Calculated properties

Calculations on an Y$_{i}^{0}$ center in CoRu$_{3}$Y$_{2}$Si$_{4}$ (space group P$\bar{4}$m2, tetragonal) (vs. pure elements, 30 atoms/cell) with WC (remark: doubtful: it includes the strain energy of another functional's geometry) yield a formation energy of 5.2 eV. With GGA-PBEsol, we obtain for a neutral In-on-As antisite in zinc-blende InAs (space group F-43m) (32-atom cell, As-rich) (remark: doubtful) a formation energy of 2.3 eV. Calculations on an Au$_{i}^{0}$ center in Au$_{4}$MgSr$_{2}$Si$_{3}$ (space group P$\bar{4}$m2, tetragonal) (vs. pure elements, 40 atoms/cell) with HSE (remark: doubtful: it includes the strain energy of another functional's geometry) yield a formation energy of 1.7 eV. Calculations on a v$_{Se}^{0}$ center (next to 4 Zn) in Zn$_{2}$CdBe$_{2}$Se$_{5}$ (space group R3m, rhombohedral) (vs. pure elements, 40 atoms/cell) with PET-MAD-S 1.6+D3(BJ) (machine-learned potential) yield a formation energy of 4.1 eV. With GGA-PBEsol, we obtain for a v$_{Ni}^{0}$ center in Al$_{2}$CuNiRu$_{2}$ (space group P4mm, tetragonal) (vs. pure elements, 24 atoms/cell) a formation energy of 1.3 eV. Calculations on a neutral Ni interstitial in Y4Ni3Bi8 (space group P-4m2) (30-atom cell, from the pure elements) with MS-PBEl (remark: doubtful: it includes the strain energy of another functional's geometry) yield a formation energy of -0.1 eV. With SevenNet-0+D3(BJ) (machine-learned potential), we obtain for an O$_{i}^{0}$ center in Cd$_{3}$PbS$_{4}$ (space group Pm, monoclinic) (vs. pure elements, 32 atoms/cell) a formation energy of -0.5 eV. With r²SCAN, we obtain for a v$_{Se}^{0}$ center (site 2 of 7) in Zn$_{3}$Cd$_{5}$SSe$_{7}$ (space group R3m, rhombohedral) (vs. pure elements, 48 atoms/cell) a formation energy of 2.8 eV.